Simulation summary

film of LaInO3(100) on BaWO4(001); r2SCAN+rVV10; separation work: 0.882 J/m²; minimum interfacial distance: 2.35 Å; interface dipole potential: 0.304 eV
BaTe2(100) on top of WSe2(0001); r2SCAN+rVV10 with HSE06 band edges; valence band offset of BaTe2 with respect to WSe2: 0.885 eV; conduction band offset of BaTe2 with respect to WSe2: 0.549 eV
SrTiO3(110) on top of ScPtSb(110); r2SCAN+rVV10 with HSE06 band edges; valence band offset of SrTiO3 with respect to ScPtSb: -3.40 eV; conduction band offset of SrTiO3 with respect to ScPtSb: -0.841 eV
a-ZrO2 with a MoNb overlayer; r2SCAN meta-GGA (remark: a learned potential made the glass; this method failed a lab check: effective work function on HfO₂); effective work function: 3.93 eV